- melt-quenched amorphous InGaZnO4 (quench rate 270 K/ps), O atom (bonded to 2 In and 1 Ga; 3.27 Å from the defect) at interstitial H (charge +1; as a hydroxyl; nearest metals Zn at 2.4 Å, Zn at 2.6 Å, In at 2.7 Å, Ga at 3.0 Å and In at 3.0 Å): DFT-r2SCAN (remark: not checked against measurements; a learned potential made the glass; includes a lasting rearrangement of the glass; without the cell's charged background, about 0.2 eV higher per unit of positive charge; with the core hole its sign may differ) O 1s binding energy shift without final-state effects, relative to the O average in the defect-free film -0.32 eV, initial-state O 1s core-level shift (CLS) from the same atom's binding energy in the pristine structure 0.07 eV